formula	case	theory	remark	result
Ta(NMe2)5 adsorbed on Si(100)-(2×1), with one OH and one H on each dimer, and every OH on the same side of the row	intact molecule, surface coverage 0.85 nm^-2	ωB97M-V//r2SCAN+rVV10	not checked against measurements	adsorption energy (negative if bound) -1.08 eV
CF2 adsorbed on bare TiN(100)	coverage 0.86 per nm², intact	r2SCAN+rVV10	this method missed its lab check	adsorption energy (negative if bound) -2.41 eV
NO on clean Ru(0001)	intact molecule, surface coverage 0.99 nm^-2	RPBE	the same calculation in r2SCAN+rVV10 missed its lab check	adsorption energy (negative if bound) -2.23 eV
imidazole adsorbed on amorphous Al2O3 with 7.2 OH per nm²	intact molecule, surface coverage 0.90 nm^-2	r2SCAN+rVV10	not checked against measurements; one small patch, and a learned potential made the glass; the surface is metastable, as it has a lower form	adsorption energy (negative if bound) -1.55 eV
Hhfac adsorbed on Cu(111)	Hhfac: hexafluoroacetylacetone (enol)	rev-vdW-DF2	this method missed its lab check	adsorption energy (negative if bound) -0.47 eV; formation energy (against H2O(g), CH4(g), HF(g) and H2(g)) 9.28 eV
1,3-dimethylimidazol-2-ylidene adsorbed on W(110), with half a layer of O in threefold hollows (2×1)	intact molecule, surface coverage 0.88 nm^-2	vdW-DF2	not checked against measurements	adsorption energy (negative if bound) -1.30 eV
HCOOH on fluorinated monoclinic HfO2(-111) with 18.3 F/nm²	intact molecule, surface coverage 0.76 nm^-2	rev-vdW-DF2//r2SCAN+rVV10	not checked against measurements; the surface is metastable, as it has a lower form; a bond of the surface opens	adsorption energy (negative if bound) -1.04 eV
HfCl4/(2×2)-O/Pt(111) with a quarter monolayer of fcc-site O	intact molecule, surface coverage 0.94 nm^-2	vdW-DF2	not checked against measurements; a bond of the surface opens	adsorption energy (negative if bound) -1.01 eV